Calculated properties

TaIrO₄ (P2₁/c) by PBE => computed smallest direct gap 0.799 eV